Calculated properties

Formula & Symmetry & Theory & Average first-shell bond length around the Lu site [Å] \\
\hline
Lu$_2$GaAlO$_6$ & Cm, monoclinic & DFT (r2SCAN) & 2.220 \\